1. In2Ga2P3As in Pm, -0.75% biaxial strain in the (001) plane: r²SCAN electron effective mass 0.09 m_e
2. Pt5O8 in F-43m: r²SCAN (remark: doubtful: the gap is so narrow that the bands may be inverted) electron effective mass 1.18 m_e
3. tetragonal Sb3Cl14Br in I4/m, constrained to the P3Cl14Br lattice: HSE06 electron effective mass 0.35 m_e
4. hexagonal copper cyanide in P6mm, -1.2% (11-20) biaxial strain: PBEsol (remark: doubtful) electron effective mass 0.28 m_e